Computed values

## ordered TiSi₀.₅Ge₀.₅ (space group #12), +2% (001) biaxial strain, out-of-plane dimension fixed
revPBE results
remark: doubtful
mean Fermi velocity: 3.610 10⁵ m/s

## tungsten
CHGNet 0.3.0 (machine-learned potential) results
shear modulus (Hill average): 53.58 GPa
Young's modulus (Hill average): 150.6 GPa
elastic constant C11: 321.3 GPa
elastic constant C12: 235.7 GPa
elastic constant C44: 62.29 GPa
Poisson's ratio (Hill average): 0.405
experiment: shear modulus = 160 GPa (bcc, polycrystal), Young's modulus = 407 GPa (bcc, 298 K), C11 = 501 GPa (bcc), C12 = 198 GPa (bcc, single crystal, 298 K), C44 = 151.4 GPa (single crystal), Poisson's ratio = 0.28 (bulk)